PET-MAD-S 1.6 (machine-learned potential) gives a CuAu-type LiBi(110) slab (thickness t = 9.4 Å) a surface energy γ of 0.37 J/m².
DFT-PBE gives a rutile titanium(IV) oxide(100) slab (thickness t = 6.9 Å) (remark: doubtful: it includes the strain energy of another functional's geometry) a surface energy γ of 0.80 J/m². Measurements on TiO2 (rutile, P42/mnm) find a mean surface energy of 2.2 J/m² (calorimetry).
DFT-PBE gives a tetragonal CoNiSi4(101) slab (P4/mmm) (thickness t = 12.4 Å) a surface energy γ of 1.30 J/m².
PET-OMat-S (machine-learned potential) gives the (100) surface of Cd2ZnS3 (C2) (6.0 Å film) a surface energy γ of 0.38 J/m².
PET-OMat-S (machine-learned potential) gives a trigonal AuCuSn2(11-20) slab (P-3m1) (thickness t = 6.5 Å) a surface energy γ of 0.68 J/m².
PET-OMAD-S (machine-learned potential) gives the (100) surface of HfTa4C5 (C2/m) (18.2 Å film) a surface energy γ of 3.89 J/m².
PET-OMAD-S (machine-learned potential) gives the (100) surface of Pb3S2Se (Imm2) (6.5 Å film) (remark: doubtful) a surface energy γ of 0.64 J/m².
PET-MAD-S 1.6 (machine-learned potential) gives a rhombohedral AlIr(11-20) slab (R-3m) (thickness t = 5.6 Å) a surface energy γ of 2.31 J/m².
r2SCAN+D3(BJ)-ATM predicts that a (10-10)-oriented surface of trigonal K2TiF6 (dipotassium hexafluorotitanate) (P-3m1) (thickness t = 19.8 Å) (remark: doubtful: it includes the strain energy of another functional's geometry) has a surface energy γ of 0.32 J/m².
DFT-PBE predicts that a trigonal PtCuAl3(11-20) slab (P3m1) (thickness t = 4.2 Å) has a surface energy γ of 1.21 J/m².
SevenNet-0 (machine-learned potential) predicts that the (100) surface of orthorhombic NiGe (Pnma) (10.8 Å film) has a surface energy γ of 1.36 J/m².
DFT-r2SCAN gives a CrB-type niobium monoboride(001) slab (Cmcm) (thickness t = 6.3 Å) a surface energy γ of 3.35 J/m².
PW91 predicts that the (010) surface of Si2N2O (Cmc21) (5.5 Å film) (remark: doubtful: it includes the strain energy of another functional's geometry) has a surface energy γ of 2.17 J/m².
DFT-PBE gives a tetragonal GaIn2NAs2(100) slab (I-4m2) (thickness t = 6.0 Å) a surface energy γ of 0.59 J/m².
WC gives a (001)-oriented surface of thenardite (disodium sulfate) (thickness t = 6.2 Å) (remark: doubtful: it includes the strain energy of another functional's geometry) a surface energy γ of 0.37 J/m².
DFT-PBEsol predicts that an orthorhombic NbMo2(010) slab (Fmmm) (thickness t = 6.8 Å) has a surface energy γ of 2.99 J/m².
DFT-PBE predicts that a trigonal TiMoC(11-20) slab (P3m1) (thickness t = 6.0 Å) (remark: doubtful: it includes the strain energy of another functional's geometry) has a surface energy γ of 3.17 J/m².
DFT-PBEsol gives a tetragonal Zr2N(100) slab (P42/mnm) (thickness t = 13.4 Å) a surface energy γ of 2.64 J/m².
DFT-PBEsol predicts that an orthorhombic Ca2SnGe(010) slab (Amm2) (thickness t = 4.6 Å) has a surface energy γ of 0.82 J/m².
PET-OMAD-S (machine-learned potential) gives a hexagonal InAl3(0001) slab (P63/mmc) (thickness t = 12.8 Å) a surface energy γ of 0.66 J/m².
DFT-PBEsol gives a monoclinic TaNbP2(010) slab (Cm) (thickness t = 6.6 Å) a surface energy γ of 2.93 J/m².
PET-OMat-S (machine-learned potential) predicts that an orthorhombic W2CoB2(100) slab (Immm) (thickness t = 7.9 Å) has a surface energy γ of 3.93 J/m².
DFT-r2SCAN gives an orthorhombic WMo(010) slab (Cmmm) (thickness t = 13.5 Å) (remark: doubtful: it includes the strain energy of another functional's geometry) a surface energy γ of 3.22 J/m².
AM05 predicts that the (11-20) surface of Na3N (P6/mmm) (4.4 Å film) has a surface energy γ of 0.19 J/m².